Simulation summary

Task: estimate the LC-ωPBE-D3(BJ)/SMD//B3LYP-D4 result for the H2PO4⁻-induced splitting of the Si–N bond of the water-solvated silicon nitride cluster SiF3-NHSiH3 (3 further explicit waters, etchant at 1 mol/L, associative path) (remark: this method missed its lab check).
Answer: Gibbs energy of the reactant complex relative to the separated reactants (25 °C) 17.6 kJ/mol, Gibbs energy of the first transition state relative to the separated reactants (Si-O forms, 25 °C) 22.8 kJ/mol, Gibbs energy of the first intermediate relative to the separated reactants (adduct, 25 °C) -23.0 kJ/mol, Gibbs energy of the second transition state relative to the separated reactants (2 H transfers, 25 °C) 8.3 kJ/mol, Gibbs energy of the second intermediate relative to the separated reactants (adduct, 25 °C) -20.2 kJ/mol and Gibbs energy of the third transition state relative to the separated reactants (Si-O forms and H transfer, 25 °C) 2.2 kJ/mol